Simulation summary

Q: What does PBEsol give for a neutral vacancy on the Mg sublattice (V(Mg)) in LaMgSb2 (space group P4/nmm) (32-atom supercell, elemental reference states)?
A: The E_form is -0.16 eV.